Within r²SCAN, a Ga atom (neighbours O at 1.82, 1.86, 1.87 and 1.91 Å; nearest metal In at 3.00 Å) in amorphous 5:1:6 indium-gallium-zinc oxide (quenched structure 7, no defects) (remark: not checked against measurements; a learned potential made the glass) is found to have a Ga 1s binding energy shift in the initial-state approximation, relative to the Ga mean in the pristine film of 0.22 eV. Within r²SCAN, a Ga atom (bonded to 4 O; 3.27 Å from the defect) at interstitial H (charge -1; as a hydroxyl; nearest metals In at 2.6 Å, In at 2.6 Å, Ga at 2.7 Å, Ga at 2.8 Å and Ga at 3.0 Å) in amorphous 1:2:1 indium-gallium-zinc oxide (remark: not checked against measurements; a learned potential made the glass; metals trap two of the electrons, and in HSE06 such forms are almost never as stable as charge +1; includes a lasting rearrangement of the glass; without the cell's charged background, about 0.2 eV higher per unit of positive charge; with the core hole its sign may differ) is found to have a Ga 1s binding energy shift in the initial-state approximation, relative to the Ga mean in the pristine film of -0.10 eV and an initial-state contribution to the Ga 1s binding energy shift, referenced to the same atom with no defect present of 0.20 eV.